We ran r2SCAN+rVV10 with HSE06 band edges on cubic GeTe(110) with a CaTiO$_3$(100) overlayer and found that its valence offset (film less substrate) is -3.75 eV and its conduction offset (film less substrate) is -0.106 eV. We ran r2SCAN+rVV10 on Al(100) on Ta$_2$O$_5$(110), fit 3 (remark: this method failed a lab check: work of separation) and found that its work of separation is 1.10 J/m².